First-principles data

amorphous InGaZnO4, O atom (bonded to 2 Ga and 1 Zn at 1.83 to 2.12 Å), defect-free, quenched sample 2
functional: LAK on r²SCAN geometries
remark: such values missed their lab check; a learned potential made the glass
¹⁷O C_Q: 4.16 MHz

amorphous oxide with a metal composition of In:Ga:Zn = 2:1:1, O atom (bonded to 2 In and 1 Zn; 2.83 Å from the defect) at an O vacancy holding one H (charge +1; as H on metal; the missing O was bonded to 2 In and 1 Ga; nearest metals In at 2.1 Å, In at 2.4 Å, Zn at 2.6 Å, Ga at 2.7 Å and Zn at 3.1 Å)
functional: LAK on r²SCAN geometries
remark: such values missed their lab check; a learned potential made the glass; the sign means little, as η is near 1
¹⁷O C_Q: -5.04 MHz

amorphous In-Ga-Zn oxide (In:Ga:Zn = 10:1:1), O atom (bonded to 3 In; to 3 In and 1 Zn without the defect; 3.00 Å from the defect) at an O vacancy (charge 0; the missing O was bonded to 3 In; nearest metals In at 1.3 Å, In at 1.9 Å, In at 2.5 Å, In at 3.6 Å and In at 3.6 Å)
functional: r²SCAN
remark: such values missed their lab check; a learned potential made the glass; includes a lasting rearrangement of the glass
¹⁷O C_Q: 4.59 MHz
quadrupolar asymmetry parameter η_Q: 0.17